Calculated properties

crystal	space group	case	theory	remark	result
Sc2CoSiGe	C2/m	(010) surface plane, t_film = 3.9 Å	LDA	-	mean density of states in a window of roughly ±0.2 eV centred on EF 0.986 states/eV per atom
L21 MnCo2Al	-	(110) surface plane, t_film = 9.9 Å	GGA-PBEsol	-	mean density of states in a window of roughly ±0.2 eV centred on EF 0.895 states/eV per atom; spin polarisation of the electronic states near the Fermi level 36.52 %; largest local spin magnetic moment μ_spin 3.007 μB
Mg2In7	P-31m	-	HSEsol	doubtful	mean density of states in a window of roughly ±0.2 eV centred on EF 0.295 states/eV per atom
Ti2AgAl3	P3m1	-	rVV10	-	mean density of states in a window of roughly ±0.2 eV centred on EF 0.726 states/eV per atom
VIrGa	P-62m	(10-10) surface plane, t_film = 6.2 Å	GGA-PBEsol	-	mean density of states in a window of roughly ±0.2 eV centred on EF 1.064 states/eV per atom; spin polarisation of the electronic states near the Fermi level 17.16 %; largest local spin magnetic moment μ_spin 1.326 μB
Hf2WTiC4	R3m	-	HSE12s	-	mean density of states in a window of roughly ±0.2 eV centred on EF 0.165 states/eV per atom
Co4Pd	R-3m	(10-11) surface, 8.8 Å film	HSE	doubtful: the cells may be in different spin or electronic states, so their differences needn't come from the stated change	mean density of states in a window of roughly ±0.2 eV centred on EF 0.274 states/eV per atom; spin polarisation of the electronic states near the Fermi level -23.69 %; largest local spin magnetic moment μ_spin 2.374 μB
Ta2NbMo2S10	Cm	atomically thin sheet, 1L	vdW-DF	-	mean density of states in a window of roughly ±0.2 eV centred on EF 0.440 states/eV per atom
Nb6WPd	I4/mmm	(100) surface plane, t_film = 6.9 Å	HSE12	-	mean density of states in a window of roughly ±0.2 eV centred on EF 0.858 states/eV per atom
ScZr5Ru4	P4/mmm	-	OFR2	-	mean density of states in a window of roughly ±0.2 eV centred on EF 0.831 states/eV per atom
YNi2Zn	Pmma	-	SG4	-	mean density of states in a window of roughly ±0.2 eV centred on EF 0.714 states/eV per atom
HP-LaPdSn	-	(10-10) surface plane, t_film = 6.6 Å	TM	doubtful	mean density of states in a window of roughly ±0.2 eV centred on EF 0.793 states/eV per atom
BaSrRhGe	R3m	(11-20) surface plane, t_film = 6.5 Å	HSEsol+SOC	-	mean density of states in a window of roughly ±0.2 eV centred on EF 0.602 states/eV per atom
MnCo4Ni4	-	(100)-oriented slab, approximately 11 Å thick, indexed in the ordered unit cell, with Fe on the outermost Ni sites	r²SCAN	-	mean density of states in a window of roughly ±0.2 eV centred on EF 0.810 states/eV per atom; spin polarisation of the electronic states near the Fermi level -72.60 %; largest local spin magnetic moment μ_spin 3.554 μB
LaYCu2Si2	P-3m1	(11-20) surface plane, t_film = 8.3 Å	AM05	doubtful: the cells may differ in a second way, such as a distortion that only some of them made, so their differences needn't come from the stated change	mean density of states in a window of roughly ±0.2 eV centred on EF 0.422 states/eV per atom
PdCuZnAl	P4mm	(110) surface plane, t_film = 12.9 Å	HSE	doubtful	mean density of states in a window of roughly ±0.2 eV centred on EF 0.257 states/eV per atom
V4Ni2P3	Amm2	-	HISS	-	mean density of states in a window of roughly ±0.2 eV centred on EF 0.392 states/eV per atom
Y2ZrZn3	P-3m1	(10-10) surface plane, t_film = 8.4 Å	r²SCAN	-	mean density of states in a window of roughly ±0.2 eV centred on EF 1.009 states/eV per atom
EuIr2Si2	I4/mmm	-	PBEsol+U	-	mean density of states in a window of roughly ±0.2 eV centred on EF 0.333 states/eV per atom; spin polarisation of the electronic states near the Fermi level 11.78 %; largest local spin magnetic moment μ_spin 6.667 μB
Ag2Cu7	R-3	(11-20) surface plane, t_film = 6.8 Å	LDA	-	mean density of states in a window of roughly ±0.2 eV centred on EF 0.359 states/eV per atom
Ca5Ag	P4/mmm	(110) surface, 10.7 Å film	HISS+SOC	doubtful	mean density of states in a window of roughly ±0.2 eV centred on EF 0.907 states/eV per atom
Ag7Cu3	Amm2	(010) surface plane, t_film = 7.9 Å	BEEF-vdW	-	mean density of states in a window of roughly ±0.2 eV centred on EF 0.257 states/eV per atom
YSc2Pd3	P4/mmm	-	HSE	-	mean density of states in a window of roughly ±0.2 eV centred on EF 0.506 states/eV per atom
C40 tantalum disilicide	-	(11-20) surface plane, t_film = 3.2 Å	r2SCAN+SOC	doubtful	mean density of states in a window of roughly ±0.2 eV centred on EF 0.452 states/eV per atom
Cr2Co	I4/mmm	-	LDA	-	mean density of states in a window of roughly ±0.2 eV centred on EF 0.769 states/eV per atom; avg. Fermi velocity vF 3.404 10⁵ m/s
hexagonal Ti3Sn	-	(10-10) surface plane, t_film = 5.1 Å	HSE	-	mean density of states in a window of roughly ±0.2 eV centred on EF 1.135 states/eV per atom
ScTiCo2	P4/mmm	(110) surface, 8.4 Å film	GGA-PBEsol	-	mean density of states in a window of roughly ±0.2 eV centred on EF 0.820 states/eV per atom; largest local spin magnetic moment μ_spin 0.000 μB
NbWMn4	P-3m1	(10-10) surface plane, t_film = 4.1 Å	r²SCAN	doubtful	mean density of states in a window of roughly ±0.2 eV centred on EF 0.917 states/eV per atom; spin polarisation of the electronic states near the Fermi level -4.85 %; largest local spin magnetic moment μ_spin 3.720 μB
Ta4Al2CN	P-3m1	-	GGA-PBEsol	-	mean density of states in a window of roughly ±0.2 eV centred on EF 0.273 states/eV per atom; modulus of rigidity (Hill average) 124.6 GPa; Hill-averaged Young's modulus 313.1 GPa; elastic stiffness c11 353.8 GPa; elastic stiffness c12 142.7 GPa; elastic stiffness c13 144.3 GPa
Ir2CoZn	P4mm	(110) surface plane, t_film = 7.6 Å	GGA-PBEsol	-	mean density of states in a window of roughly ±0.2 eV centred on EF 1.180 states/eV per atom; spin polarisation of the electronic states near the Fermi level -30.84 %; largest local spin magnetic moment μ_spin 1.531 μB
VPd6Cu5	Cmmm	(010) surface plane, t_film = 11.7 Å	r2SCAN+SOC	-	mean density of states in a window of roughly ±0.2 eV centred on EF 0.503 states/eV per atom
TiPd2Sn	I4/mmm	(100) surface plane, t_film = 4.3 Å	HSE	-	mean density of states in a window of roughly ±0.2 eV centred on EF 0.436 states/eV per atom